According to DFT (PBEsol), RbCdCl3 (Pm-3m) (on the lattice of RbMnCl3) has an isotropic shear modulus μ (Hill approximation) of 20.96 GPa, a Young's modulus (Voigt–Reuss–Hill average) of 56.81 GPa, a second-order elastic constant C11 of 121.5 GPa, a second-order elastic constant C12 of 37.43 GPa, a second-order elastic constant C44 of 12.63 GPa and an isotropic Poisson ratio (VRH) of 0.355.
According to r2SCANh, Al₄CO₄ (aluminium tetraoxycarbide) (Cmc2₁, #36) (uniaxial strain ε = +0.5% along [100]) has a calculated band gap of 5.0 eV.
According to BLYP, nickel indium tin antimonide (Ni₆In₂SnSb) (P-6m2, #187) (remark: doubtful: it includes the strain energy of another functional's geometry) has an enthalpy of formation of 0.1 eV per atom.
According to MS-PBEl, Fe₃Pb intermetallic (P6₃/mmc, #194) has an average DOS within approximately ±0.2 eV of the Fermi level of 0.643 states/eV per atom, a spin polarisation of the electronic states near the Fermi level of -32.49 % and a largest local magnetic moment (spin contribution) of 2.663 μ_B.